{"compound": "scacchite (MnCl2)", "space_group": "R-3m", "method": "r²SCAN+rVV10", "largest atomic moment [μB]": 4.43, "magnetisation [T]": 0.00, "lead of parallel spins over the best other order [meV per magnetic atom]": -4}
{"compound": "Cs2CrSnCl6", "space_group": "I4/mmm", "method": "r²SCAN+rVV10", "remark": "the magnetic order is undecided", "largest atomic moment [μB]": 3.44, "magnetisation [T]": 0.16, "lead of parallel spins over the best other order [meV per magnetic atom]": 2}
{"compound": "YFeSi2", "space_group": "Cmcm", "method": "r2SCAN meta-GGA", "largest atomic moment [μB]": 2.60, "magnetisation [T]": 0.00, "size of the spin polarisation at Fermi level [%]": 0.0, "lead of parallel spins over the best other order [meV per magnetic atom]": -7}
{"compound": "tetragonal TiMnAl2", "space_group": "P4/mmm", "method": "r2SCAN meta-GGA", "remark": "the magnetic order is undecided", "largest atomic moment [μB]": 3.15, "magnetisation [T]": 0.60, "size of the spin polarisation at Fermi level [%]": 30, "lead of parallel spins over the best other order [meV per magnetic atom]": 3}